Simulation summary

compound & symmetry & functional & computed bandgap energy [eV] \\
\hline
CdMgSr & P-62m & DFT-r2SCAN & 0.00 \\